First-principles data

* cyclo[C(CHCH2)CHCHCHCH]* → cyclo[C(CHCH)CHCHCHCH]* + H* on Rh(211): RPBE//rev-vdW-DF2 (remark: not checked against measurements) reaction energy with each species adsorbed separately 0.54 eV
* SiBr2Cl2* dissociation into SiBr2Cl* and Cl* on the Si-terminated C49-TiSi2(021) surface (a < c < b): r²SCAN+rVV10//rev-vdW-DF2 (remark: not checked against measurements) reaction energy with each species adsorbed separately -1.34 eV
* the reaction SiCl* + H* → HCl* + Si* on Si-terminated Mo5Si3(110): optB88-vdW//rev-vdW-DF2 (remark: not checked against measurements) reaction energy with each species adsorbed separately 1.82 eV
* Mo(C6H6)_ads → Mo_ads + C6H6_ads on molybdenum (110): r²SCAN+rVV10//rev-vdW-DF2 (remark: this method puts whole depositions too far uphill) reaction energy with each species adsorbed separately 0.02 eV
* the reaction CH3CH(CH3)CHC(CH3)CH3* → CH3C(CH3)CHC(CH3)CH3* + H* on Ru(10-15): rev-vdW-DF2 (remark: not checked against measurements) reaction energy with each species adsorbed separately -0.55 eV
* SiF3* → SiF2* + F* on the Si-terminated NbSi2(10-12) surface: rev-vdW-DF2 (remark: not checked against measurements) reaction energy with each species adsorbed separately 0.26 eV
* surface reaction SiCl2_ads → SiCl_ads + Cl_ads on Ti5Si3(0001), Si/Ti termination: r²SCAN+rVV10//rev-vdW-DF2 (remark: not checked against measurements; run without spin, with rev-vdW-DF2's change with spin added; the program warned about an electronic state) reaction energy with each species adsorbed separately -0.87 eV
* amorphous SiO2 surface with an OH density of 4.1 nm⁻², reaction [C7H18NO2Si]* + Ru(tmm)(CO)3 → [C7H18NO2Si]Ru(tmm)(CO)2* + CO (Ru(tmm)(CO)3 = tricarbonyl(trimethylenemethane)ruthenium) at a full inhibitor layer of (3-aminopropyl)triethoxysilane (bound by APTES + H* → SiC7H18NO2* + C2H6O; 1.4 per nm²), less one molecule per cell,, 1.45 nm² cell: rev-vdW-DF2//r²SCAN+rVV10 (remark: not checked against measurements; one patch of a glass that a learned potential made; the slab has a lower form) reaction energy to the adsorbed products, relative to the separated reactants 0.56 eV, reaction energy from the separated reactants to the separated products 0.79 eV
* otherwise H-passivated 4H-SiC (000-1) surface, reaction SiH3* + H* → SiH2* + H2(g) (elimination from an adsorbed fragment; the group's H leaves with the other site's H) at two neighbouring top atoms (C-SiH3 and C-H), 0.98 nm² cell: RPBE//r²SCAN+rVV10 (remark: not checked against measurements) reaction energy ΔE with the products at infinite separation 1.62 eV, reaction energy (to the adsorbed products, before desorption) 1.66 eV, gaseous product desorption energy -0.04 eV
* SiH3N(CH3)2* ⟶ SiH2N(CH3)2* + H* dissociation on the mixed Ru/Si-terminated (110) facet of RuSi (CsCl type): RPBE//rev-vdW-DF2 (remark: not checked against measurements) reaction energy with each species adsorbed separately -0.06 eV
* the reaction SiH2CH3* → SiHCH3* + H* on Si-terminated MnP-type RhSi(011) (axes b < a < c): RPBE//rev-vdW-DF2 (remark: not checked against measurements) reaction energy with each species adsorbed separately -0.11 eV
* the reaction CH3CHCH3* → CH3CCH3* + H* on Si-terminated tetragonal WSi2(112): rev-vdW-DF2 (remark: not checked against measurements) reaction energy with each species adsorbed separately 0.54 eV
* otherwise H-covered Si(001)-2×1, reaction Br* + H* → HBr(g) (recombinative desorption) at the two atoms of one dimer (Si-Br and Si-H), 2.36 nm² cell: HSE06-D3(BJ)//r²SCAN+rVV10 (remark: not checked against measurements) reaction energy ΔEr to the isolated products 3.15 eV, reaction energy with products still adsorbed 2.74 eV, product desorption energy 0.40 eV
* surface reaction HCN_ads → CN_ads + H_ads on CoSi(100), Co/Si termination: r²SCAN+rVV10//rev-vdW-DF2 (remark: not checked against measurements; the slab's lower magnetic state isn't used) reaction energy with each species adsorbed separately 0.09 eV
* native cobalt oxide, modelled as wurtzite CoO(0001) with 5.7 bridging OH/nm², reaction OH* + BuSH → SBu* + H2O (BuSH = butanethiol), 1.40 nm² cell: rev-vdW-DF2//r²SCAN+rVV10 (remark: not checked against measurements; this method nearly closes the oxide's gap) reaction energy to the adsorbed products, relative to the separated reactants -1.15 eV, reaction energy from the separated reactants to the separated products -0.60 eV, by-product desorption energy 0.55 eV
* the reaction SiH3Br* → SiH3* + Br* on Si-terminated tetragonal MoSi2(112): optB88-vdW//rev-vdW-DF2 (remark: not checked against measurements) reaction energy with each species adsorbed separately -1.22 eV
* SiFI2* → SiFI* + I* on the Si-terminated Mo3Si(110) surface: optB88-vdW//rev-vdW-DF2 (remark: not checked against measurements) reaction energy with each species adsorbed separately 0.15 eV
* the reaction CHC(CH)NCH* → CHCCH* + HCN* on Si-terminated CoSi2(111): r²SCAN+rVV10//rev-vdW-DF2 (remark: not checked against measurements) reaction energy with each species adsorbed separately -0.02 eV
* N loss from TiHNF* to give TiHF* and N* on N/Ti-terminated TiN(100): optB88-vdW//rev-vdW-DF2 (remark: this method puts whole depositions too far uphill) reaction energy with each species adsorbed separately 2.87 eV
* amorphous HfO2 with 6.7 OH per nm², reaction C3H7Cl2Si* + H2O → C3H8Cl2OSi + H* at a full inhibitor layer of trichloro(propyl)silane (bound by Si(nPr)Cl3 + H* → SiC3H7Cl2* + HCl; 2.5 per nm²), 1.19 nm² cell: r²SCAN+rVV10 (remark: this method missed its lab check on layers' densities and losses; one patch of a glass that a learned potential made; other bonds change too) reaction energy to the adsorbed products, relative to the separated reactants 0.49 eV, reaction energy from the separated reactants to the separated products 0.94 eV, by-product desorption energy 0.45 eV
* the reaction PtCl2* → PtCl* + Cl* on Si-terminated PtSi(011) (axes b < a < c): rev-vdW-DF2 (remark: this method puts whole depositions too far uphill) reaction energy with each species adsorbed separately -0.61 eV
* dissociation of cyclic CH(SiCl)CHCHCHCH* into (Cp)* + SiCl* on Ni/Si-terminated NiSi(111): optB88-vdW//rev-vdW-DF2 (remark: not checked against measurements) reaction energy with each species adsorbed separately -0.77 eV
* otherwise adsorbate-free Si(001)-(2×1) capped by one monolayer of Ge, reaction SnH2* → Sn* + H2(g) (elimination from an adsorbed fragment; the group's H leaves with one of its own H atoms) bridging the two atoms of one dimer (Ge and Ge), 2.36 nm² cell: HSE06-D3(BJ)//r²SCAN+rVV10 (remark: not checked against measurements; the surface rearranged as it relaxed) reaction energy ΔEr to the isolated products 0.17 eV, reaction energy with products still adsorbed 0.05 eV, product desorption energy 0.12 eV
* a-Si3N4 slab terminated by NH2 (4.3 nm⁻²) and NH (4.3 nm⁻²), reaction [C6H5S]* + Ru(tmm)(CO)3 → [C6H5S]Ru(tmm)(CO)2* + CO (Ru(tmm)(CO)3 = tricarbonyl(trimethylenemethane)ruthenium) at a full inhibitor layer of benzenethiol (bound by PhSH + NH2* → C6H5S* + NH3; 3.4 per nm²), less one molecule per cell,, 1.16 nm² cell: r²SCAN+rVV10 (remark: not checked against measurements; its edge-sharing tetrahedra may be unusually reactive; one patch of a glass that a learned potential made; the slab has a lower form) reaction energy to the adsorbed products, relative to the separated reactants 1.58 eV, reaction energy from the separated reactants to the separated products 1.58 eV